compound; system; method; remark; result
hydrogen interstitial near the interface between orthorhombic HfO₂(100) and amorphous Al₂O₃; z = 3.5 Å into a-Al₂O₃ (z = 0 at interface 1), nearest bonded atoms 1 O at q = +1 and 2 Al at q = -1; r2SCAN; "one site in one model; a metastable level in HSE06; the same calculation in HSE06 missed its lab check"; defect charge transition energy (0/-1) above the valence band edge of orthorhombic HfO₂ 1.70 eV
V_O–H pair near the orthorhombic HfO₂(100)/amorphous SiO₂ heterointerface; within orthorhombic-phase HfO₂ at a distance of 0.3 Å from interface 1; r2SCAN; "one site in one model; includes a wider rearrangement of the stack; the same calculation in HSE06 missed its lab check"; defect charge transition energy (+1/-1) above the valence band edge of orthorhombic HfO₂ 3.37 eV